Calculated properties

DFT (PBEsol) gives GeSiO4 [Cmmm] a softest optical mode frequency at q = 0 (negative if unstable) of 179.0 cm⁻¹. BLYP gives trigonal CuBiNF [P3m1] a softest optical mode frequency at q = 0 (negative if unstable) of -61.65 cm⁻¹.